Compound, Space group, System, Theory, Result
ordered Ba₀.₅Sr₀.₅SeO₄, #148, "oxygen-site nitrogen (4-fold site), 12.5% N", rMGGAC, calculated widest band gap in the vicinity of the Fermi level 2.299 eV; calculated occupied-unoccupied gap 1.623 eV
MoW₂Ta, #225, "(110) face, 4.5 Å film", HSE03+SOC, calculated band gap 0.00 eV
TiGeTe₆, #12, "nanosheet, 1 layer", rVV10, E_vac − E_CBM 4.59 eV
TaScO₄, #4, -, r2SCAN, cell length a 5.021 angstrom; cell parameter along the b axis 5.069 angstrom; cell length c 5.233 angstrom; conventional unit cell angle β 99.49 deg